First-principles data

According to DFT-PBEsol, NiMn2RhSe8 [C2/m] (remark: not the ground state) has a net magnetic moment of 0.5 μB per atom.
At the DFT-r2SCAN level, Au2AgI4 [C2] shows a density of states within about 0.4 eV of the Fermi level of 0.666 states/eV per atom.
At the WC level, Pb substituting for Sb (site 1 of 2) in Sc8BiSb5 [I-4] (1 in 10) shows a density of states within about 0.4 eV of the Fermi level of 0.971 states/eV per atom.
At the DFT-HSE06 level, the (010) surface of Mg2Pb2Se3Te [P1] (8.3 Å film) shows a surface energy of 0.3 J/m².